Computed values

DFT (r2SCAN) gives orthorhombic CaSc2O4 (space group #62) a density of 3.92 g/cm3, an energy relative to the most stable decomposition products of -17 meV per atom and a cohesive energy per atom of 6.76 eV per atom. In experiments on it, the density is 3.89 g/cm³.